| Formula | System | Theory | Remark | Result |
|---|---|---|---|---|
| an O vacancy in amorphous In-Ga-Zn oxide (In:Ga:Zn = 2:3:1) | 174-atom sample no. 6 | HSE06 (relaxed in HSE06) | a learned potential made the glass; not checked against measurements; the RPA puts such levels lower in energy | CTL (+2/0) depth from the CBM, most stable site at each charge -0.13 eV |
| interstitial hydrogen in amorphous indium gallium zinc oxide (In:Ga:Zn = 1:4:1) | 174-atom sample no. 8 | HSE | a learned potential made the glass; not checked against measurements; the RPA puts such levels lower in energy | (+1/-1) CTL below the CBM (minimum-energy site for each charge, hydridic H only at -1) -0.56 eV; CTL (+1/-1) depth from the CBM, most stable site at each charge -0.29 eV |
| O at an interstitial site in amorphous In-Ga oxide (In:Ga = 1:2 at. ratio) | at a site where it rests at charge 0 as a peroxide ion, with O bonded to Ga at 1.95 Å, In at 2.31 Å, In at 2.54 Å, and O bonded to In at 2.19 Å, In at 2.22 Å, In at 2.49 Å | HISS | a learned potential made the glass; not checked against measurements, and a related check on crystals missed; a single hole may be bound too weakly; one site in one model | charge-state transition level (−/0) under the CBM 1.74 eV; charge-state transition level (2−/−) under the CBM 1.94 eV; charge-state transition level (−/0) referenced to the VBM 2.14 eV; charge-state transition level (2−/−) referenced to the VBM 1.94 eV |
| nitrogen substituting for oxygen in amorphous indium gallium zinc oxide (In:Ga:Zn = 1:1:2) | at an O site originally bonded to Ga at 1.80 Å, Ga at 1.88 Å, Zn at 1.96 Å | HSE06 (relaxed in HSE06) | a learned potential made the glass; not checked against measurements, and a related check on crystals missed; the RPA puts such levels lower in energy; one site in one model | charge-state transition level (−/+) under the CBM 1.19 eV |